First-principles data

[optB88-vdW//r²SCAN+rVV10] amorphous Al2O3 with 7.2 OH per nm², reaction C4H11O3Si* + H* → C4H10 + H2O3Si* at a full inhibitor layer of butyltrihydroxysilane (bound by Si(nBu)(OH)3 + OH* → SiC4H11O3* + H2O; 3.6 per nm²), 1.11 nm² cell (remark: r2SCAN+rVV10 missed its lab check on layers' densities and losses; a higher saddle may lie on the way; one patch of a glass that a learned potential made; the slab has a lower form): activation energy (E_act) = 1.97 eV
[HSE06-D3(BJ)//r²SCAN+rVV10] amorphous SiO2 surface with an OH density of 4.1 nm⁻², etch step (*O)SiF3 + HF(g) + HF(g) → *OH + HF(g) + SiF4(g) (HF breaking the last Si-O back bond, with a second HF as the proton's relay; once the site has reacted with 2 HF), one Si at the site coordinated before the step to F at 1.57, 1.57 and 1.57 Å and O at 1.59 Å, 1.45 nm² simulation cell (remark: r2SCAN+rVV10 missed its lab check on barriers; a higher saddle may lie on the way; a lower path may exist; one patch of a glass that a learned potential made; one site of one small amorphous model; the surface is metastable, as it has a lower form): intrinsic barrier from the adsorbed state = 1.47 eV, TS energy relative to separated reactants = 0.20 eV, reverse barrier height referenced to the adsorbed products = 0.76 eV, effective barrier including desorption, defined as the largest rise from any state to a later state = 1.47 eV
[HSE06-D3(BJ)//r²SCAN+rVV10 with a ωB97M-V cluster correction] H-terminated Si0.5Ge0.5(100)-(2×1) with one H per dimer atom, etch step (*GeH)(*Si)2SiF + HF(g) → (*Si)2SiF2 + *GeH2 (HF breaking the Si-Ge dimer bond), initial d(Si–F) = 1.62 Å, d(Si–Si) = 2.35 and 2.36 Å, d(Si–Ge) = 2.46 Å at the reacting Si, 2.46 Å bond cleaved, 1.22 nm² supercell (remark: r2SCAN+rVV10 missed its lab check on barriers; one random arrangement of the alloy): ΔE‡ relative to the adsorbed reactants = 1.47 eV, barrier height relative to the separated reactants = 1.13 eV, reverse barrier height = 2.65 eV
[HSE06-D3(BJ)//r²SCAN+rVV10] otherwise H-saturated Si(001)(2×1) containing SB steps without rebonding, reaction Si3H8(g) → Si2H5* + SiH3* (dissociative adsorption) at two neighbouring atoms of a step's edge (bare Si and bare Si), 4.73 nm² slab cell (remark: r2SCAN+rVV10 missed its lab check on barriers; a spin crossing wasn't calculated): forward reaction barrier from the adsorbed state = 0.62 eV, transition state energy with respect to the isolated reactants = -0.13 eV, activation energy of the reverse reaction = 2.68 eV, energetic span δE, max(Ej − Ei) with state j after state i = 0.62 eV
[r²SCAN+rVV10] β-Si3N4(0001) substrate with reactive-site densities of 6.0 NH2/nm² and 6.0 NH/nm², reaction Ru(chd)(CO)3 → Ru(chd)(CO)2* + CO (neutral ligand's displacement; chd = 1,3-cyclohexadiene), 1.50 nm² slab cell (remark: not checked against measurements; a lower path may exist): forward reaction barrier from the adsorbed state = 1.54 eV, transition state energy with respect to the isolated reactants = 0.95 eV, Eb,rev referenced to the adsorbed products = 0.59 eV, energetic span of the reaction path, desorption included (largest rise from any state to a later one) = 1.54 eV
[rev-vdW-DF2//r²SCAN+rVV10] amorphous HfO2 surface with an OH density of 6.7 nm⁻², reaction [C5H7O2]* + Ru(EtCp)2 → EtCp* + [C5H7O2]Ru(EtCp)* (Ru(EtCp)2 = bis(ethylcyclopentadienyl)ruthenium) at a full inhibitor layer of acetylacetone (enol) (bound by Hacac + OH* → C5H7O2* + H2O; 3.3 per nm²), lateral cell area: 1.19 nm² (remark: not checked against measurements; crowded by its periodic images; from a constrained structure, not a true saddle; one patch of a glass that a learned potential made): transition-state energy relative to the adsorbed state = 4.55 eV